{"formula": "hydrogenated amorphous silicon carbonitride (SiCN:H) with 39% H (modelled as Si36N22C28H54)", "case": "reaction Si-H + H2O → Si-OH + H2 of one molecule with one Si-H bond, at one 1.49 Å bond picked as typical, with the attacked Si bonded to 1 H and 3 C, and the leaving H to 1 Si, at the transition state", "xc": "r²SCAN+rVV10", "remark": "the glass is a bond-switching model", "q_Bader(attacked Si) [e]": 2.79, "leaving H Bader charge [e]": -0.58, "partial charge (Bader) on the molecule's O [e]": -1.34, "partial charge (Bader) on the transferred H [e]": 0.52}